Calculated properties

Formula	Space group	System	Functional	Energy of formation [eV]
Mg3Hf3Tl2	Amm2	neutral Mg vacancy (site 2 of 2), 32-atom cell, from the pure elements	DFT-LDA	1.07
Ga3AlAsSb3	R3m	neutral Ga-on-Al antisite, under -1.5% of biaxial strain in the (0001) plane (on the ordered crystal's own axes), 32-atom cell, from the pure elements	PET-MAD-S 1.6 (machine-learned potential)	0.28